## CsRbCl2 in R-3m
WC results
calculated VBM–CBM gap: 4.83 eV

## NaFe4Sb12 skutterudite
r2SCAN results
volume: 22.8 Å3/atom

## CoPtNi in P3m1
MACE-MPA-0 (machine-learned potential) results
Hill shear modulus: 99.32 GPa
VRH Young's modulus: 258.4 GPa
elastic constant C11: 386.7 GPa
elastic constant C12: 163.3 GPa
elastic constant C13: 127.1 GPa
elastic constant C33: 346.2 GPa

## W4S5Se3 in Cm, ordering with Cm symmetry, 25% of pairs unlike
LDA results
calculated VBM–CBM gap: 0.82 eV